r2SCAN meta-GGA gives orthorhombic SrLaON [#51] a Bader volume averaged over Sr sites of 19.0 Å3, a Bader volume averaged over La sites of 23.0 Å3, a Bader volume averaged over O sites of 18.8 Å3 and a Bader volume averaged over N sites of 22.4 Å3.
r2SCAN meta-GGA gives monoclinic Na$_{2}$ScInSe$_{4}$ [#10] a Bader volume averaged over Na sites of 9.6 Å3, a Bader volume averaged over Sc sites of 10.9 Å3, a Bader volume averaged over In sites of 16.5 Å3 and a Bader volume averaged over Se sites of 35.5 Å3.
r²SCAN+rVV10 predicts that monoclinic Ca$_{2}$InSbP [#11] has a Bader volume averaged over Ca sites of 14.9 Å3, a Bader volume averaged over In sites of 24.5 Å3, a Bader volume averaged over Sb sites of 39.2 Å3 and a Bader volume averaged over P sites of 37.9 Å3.
r2SCAN meta-GGA predicts that monoclinic Sc$_{4}$SiTe$_{3}$ [#13] has a Bader volume averaged over Sc sites of 12.3 Å3, a Bader volume averaged over Si sites of 32.4 Å3 and a Bader volume averaged over Te sites of 38.0 Å3.
r2SCAN meta-GGA predicts that monoclinic Pd$_{3}$Pt$_{4}$Cu$_{2}$ [#12] has a Bader volume averaged over Pd sites of 14.2 Å3, a Bader volume averaged over Pt sites of 16.5 Å3 and a Bader volume averaged over Cu sites of 10.4 Å3.
r2SCAN meta-GGA predicts that Ca6PtO8 [Fm-3m] has a Bader volume averaged over Ca sites of 11.7 Å3, a Bader volume averaged over Pt sites of 13.3 Å3 and a Bader volume averaged over O sites of 15.7 Å3.
r²SCAN+rVV10 predicts that K3TiCl7 [Cm] has a Bader volume averaged over K sites of 21.9 Å3, a Bader volume averaged over Ti sites of 8.2 Å3 and a Bader volume averaged over Cl sites of 31.7 Å3.
r²SCAN+U+rVV10 gives triclinic Tl$_{2}$MoI$_{4}$Cl$_{2}$ [#2] a Bader volume averaged over Tl sites of 31.1 Å3, a Bader volume averaged over Mo sites of 15.7 Å3, a Bader volume averaged over I sites of 42.1 Å3 and a Bader volume averaged over Cl sites of 28.3 Å3.
r2SCAN meta-GGA predicts that monoclinic Na$_{9}$GdSi$_{4}$S$_{12}$ [#5] has a Bader volume averaged over Na sites of 9.5 Å3, a Bader volume averaged over Gd sites of 17.4 Å3, a Bader volume averaged over Si sites of 8.7 Å3 and a Bader volume averaged over S sites of 35.2 Å3.
r2SCAN meta-GGA predicts that Ti4NbRh5 [P4/mmm] has a Bader volume averaged over Ti sites of 9.4 Å3, a Bader volume averaged over Nb sites of 14.8 Å3 and a Bader volume averaged over Rh sites of 19.4 Å3.
r2SCAN meta-GGA predicts that monoclinic Ag$_{2}$Mg(CO$_{3}$)$_{2}$ [#12] has a Bader volume averaged over Ag sites of 17.5 Å3, a Bader volume averaged over Mg sites of 4.6 Å3, a Bader volume averaged over C sites of 2.9 Å3 and a Bader volume averaged over O sites of 12.7 Å3.
r2SCAN meta-GGA gives monoclinic Fe$_{5}$As [#12] a Bader volume averaged over Fe sites of 11.5 Å3 and a Bader volume averaged over As sites of 16.3 Å3.
r²SCAN+rVV10 gives monoclinic CsKAgP [#11] a Bader volume averaged over Cs sites of 36.4 Å3, a Bader volume averaged over K sites of 22.3 Å3, a Bader volume averaged over Ag sites of 26.9 Å3 and a Bader volume averaged over P sites of 36.9 Å3.
r2SCAN meta-GGA predicts that monoclinic Ag$_{2}$Au$_{3}$Zn$_{7}$ [#10] has a Bader volume averaged over Ag sites of 17.6 Å3, a Bader volume averaged over Au sites of 20.6 Å3 and a Bader volume averaged over Zn sites of 13.8 Å3.
r2SCAN meta-GGA predicts that Heusler ScCu$_{2}$In [#225] has a Bader volume averaged over Sc sites of 11.0 Å3, a Bader volume averaged over Cu sites of 16.6 Å3 and a Bader volume averaged over In sites of 20.1 Å3.
r2SCAN meta-GGA predicts that orthorhombic Ta$_{3}$Nb$_{3}$Ir$_{2}$ [#25] has a Bader volume averaged over Ta sites of 15.2 Å3, a Bader volume averaged over Nb sites of 14.5 Å3 and a Bader volume averaged over Ir sites of 23.5 Å3.
r2SCAN meta-GGA predicts that inverse spinel MgIn$_{2}$O$_{4}$ [#74] has a Bader volume averaged over Mg sites of 4.7 Å3, a Bader volume averaged over In sites of 13.0 Å3 and a Bader volume averaged over O sites of 14.3 Å3.
r2SCAN meta-GGA predicts that tetragonal BaMg$_{2}$Ag$_{2}$ [#139] has a Bader volume averaged over Ba sites of 29.3 Å3, a Bader volume averaged over Mg sites of 10.8 Å3 and a Bader volume averaged over Ag sites of 41.0 Å3.
r2SCAN meta-GGA gives orthorhombic TlBaO$_{2}$Br [#63] a Bader volume averaged over Tl sites of 19.8 Å3, a Bader volume averaged over Ba sites of 25.5 Å3, a Bader volume averaged over Br sites of 31.8 Å3 and a Bader volume averaged over O sites of 16.9 Å3.
r²SCAN+U gives monoclinic ZnNiP$_{2}$O$_{7}$ [#14] a Bader volume averaged over Zn sites of 9.8 Å3, a Bader volume averaged over Ni sites of 9.3 Å3, a Bader volume averaged over P sites of 2.7 Å3 and a Bader volume averaged over O sites of 13.5 Å3.
r2SCAN meta-GGA gives orthorhombic Ca$_{3}$RhAg [#69] a Bader volume averaged over Ca sites of 16.3 Å3, a Bader volume averaged over Rh sites of 38.5 Å3 and a Bader volume averaged over Ag sites of 41.8 Å3.
r2SCAN meta-GGA gives triclinic MgNiZn$_{3}$ [#1] a Bader volume averaged over Mg sites of 6.2 Å3, a Bader volume averaged over Ni sites of 16.1 Å3 and a Bader volume averaged over Zn sites of 16.3 Å3.
r2SCAN meta-GGA predicts that monoclinic Ag$_{3}$PS$_{3}$ [#14] has a Bader volume averaged over Ag sites of 19.6 Å3, a Bader volume averaged over P sites of 18.9 Å3 and a Bader volume averaged over S sites of 23.3 Å3.
r²SCAN+rVV10 predicts that tetragonal Cs$_{2}$HgPtCl$_{6}$ [#139] has a Bader volume averaged over Cs sites of 38.4 Å3, a Bader volume averaged over Hg sites of 21.3 Å3, a Bader volume averaged over Pt sites of 18.7 Å3 and a Bader volume averaged over Cl sites of 29.6 Å3.
r²SCAN+rVV10 predicts that orthorhombic Cs$_{2}$Bi$_{3}$ [#69] has a Bader volume averaged over Cs sites of 42.6 Å3 and a Bader volume averaged over Bi sites of 48.7 Å3.
r2SCAN meta-GGA predicts that tetragonal Nb$_{8}$PdSi$_{2}$Sb$_{4}$ [#121] has a Bader volume averaged over Nb sites of 15.7 Å3, a Bader volume averaged over Pd sites of 20.3 Å3, a Bader volume averaged over Si sites of 15.5 Å3 and a Bader volume averaged over Sb sites of 24.5 Å3.
r2SCAN meta-GGA gives hexagonal Zr$_{5}$Sb$_{3}$O [#193] a Bader volume averaged over Zr sites of 15.7 Å3, a Bader volume averaged over Sb sites of 28.7 Å3 and a Bader volume averaged over O sites of 11.7 Å3.
r2SCAN meta-GGA gives trigonal LaCu$_{2}$P$_{2}$ [#164] a Bader volume averaged over La sites of 20.9 Å3, a Bader volume averaged over Cu sites of 13.7 Å3 and a Bader volume averaged over P sites of 21.9 Å3.
r2SCAN meta-GGA gives monoclinic Y$_{3}$Al$_{4}$Sn$_{2}$ [#12] a Bader volume averaged over Y sites of 17.7 Å3, a Bader volume averaged over Al sites of 17.4 Å3 and a Bader volume averaged over Sn sites of 37.9 Å3.
r2SCAN meta-GGA predicts that CsTmP4O12·6H2O [C2/c] has a Bader volume averaged over Cs sites of 34.6 Å3, a Bader volume averaged over Tm sites of 11.8 Å3, a Bader volume averaged over H sites of 1.8 Å3, a Bader volume averaged over P sites of 2.9 Å3 and a Bader volume averaged over O sites of 17.2 Å3.
r²SCAN+U gives rhombohedral BaCo(PO$_{4}$)$_{2}$ [#148] a Bader volume averaged over Ba sites of 24.1 Å3, a Bader volume averaged over Co sites of 6.6 Å3, a Bader volume averaged over P sites of 2.8 Å3 and a Bader volume averaged over O sites of 13.6 Å3.
r2SCAN meta-GGA predicts that Zr6NiAs2 [P-62m] has a Bader volume averaged over Zr sites of 17.4 Å3, a Bader volume averaged over Ni sites of 20.6 Å3 and a Bader volume averaged over As sites of 25.2 Å3.